Simulation summary

compound; symmetry; theory; result; experimental value
NaCu(SO₄)F; No. 15; HSE06 hybrid DFT; computed lowest direct bandgap 4.38 eV; -
chalcopyrite CuGaS₂; -; HSE06 hybrid DFT; computed lowest direct bandgap 2.15 eV; band gap 2.38 eV (chalcopyrite, 298 K)
Cs4CuGaSe4; I222; HSE06 hybrid DFT; computed lowest direct bandgap 2.72 eV; -
MnAlSi; No. 107; r2SCAN meta-GGA; computed lowest direct bandgap 1.13 eV; -
ZnFe₂S₄; No. 7; HSE06 hybrid DFT; computed lowest direct bandgap 2.24 eV; -
AlAsO₄; No. 20; HSE06 hybrid DFT; "computed lowest direct bandgap 6.28 eV; density 2.85 g/cm³"; AlAsO4 (P3121): density 3.25 g/cm³
C2NF3; Pnma; HSE06+D3; "computed lowest direct bandgap 9.19 eV; density 1.61 g/cm³; energy relative to the most stable decomposition products 366 meV/atom"; -
YNiNbO₅; No. 12; r²SCAN+U; computed lowest direct bandgap 3.17 eV; -
RbCaSb; No. 129; HSE06 hybrid DFT; computed lowest direct bandgap 2.39 eV; -
CoGe; No. 62; r2SCAN meta-GGA; computed lowest direct bandgap 0.22 eV; -
LaYHfSe₅; No. 19; r²SCAN+rVV10; computed lowest direct bandgap 1.14 eV; -
Al₄Ge₃SiSe₄; No. 6; HSE06 hybrid DFT; "computed lowest direct bandgap 1.31 eV; computed energy gap including spin-orbit interaction 1.18 eV"; -
Al₂RhO₅; No. 2; r2SCAN meta-GGA; computed lowest direct bandgap 0.30 eV; -
CO₂; No. 136; HSE06 hybrid DFT; computed lowest direct bandgap 8.96 eV; -
VO₂F; No. 1; HSE06 hybrid DFT; computed lowest direct bandgap 3.50 eV; -
CsPaSe3; P63/mmc; HSEsol; "computed lowest direct bandgap 1.43 eV; density 5.59 g/cm³; energy relative to the most stable decomposition products 30 meV/atom"; -
NaMg₂AlS₄; No. 82; HSE06 hybrid DFT; computed lowest direct bandgap 4.30 eV; -
ZrTcO4; P-421m; HSE06 hybrid DFT; computed lowest direct bandgap 2.50 eV; -
BaInNb₂N₅; No. 19; r2SCAN meta-GGA; computed lowest direct bandgap 2.46 eV; -
SrMgIn2O5; Pbam; r2SCAN meta-GGA; computed lowest direct bandgap 2.66 eV; -
Cs₂MnS₂; No. 72; HSE06 hybrid DFT; "computed lowest direct bandgap 3.59 eV; density 3.82 g/cm³; energy relative to the most stable decomposition products -44 meV/atom"; -
CsClO4; Pnma; HSE06 hybrid DFT; "computed lowest direct bandgap 7.77 eV; computed energy gap including spin-orbit interaction 7.73 eV"; -
NbVTe₂; No. 13; HSE06 hybrid DFT; "computed lowest direct bandgap 1.22 eV; computed energy gap including spin-orbit interaction 1.11 eV"; -
Ni2Al2O5; P-1; r²SCAN+U; computed lowest direct bandgap 2.95 eV; -